Simulation summary

## monoclinic NaCuP6O16 (C2/m)
DFT-PBEsol results
remark: doubtful: the cell and its end members may not have kept one structure
mixing enthalpy with respect to C2/m NaP3O8 and C2/m CuP3O8: 13.64 meV atom⁻¹